First-principles data

ordered NaHf0.5Zr1.5N3 (Cm); optB88-vdW (remark: doubtful: it includes the strain energy of another functional's geometry); energy of mixing ΔE_mix (reference states: NaHf2N3 and NaZr2N3, both in space group P-3m1) 1.033 meV per atom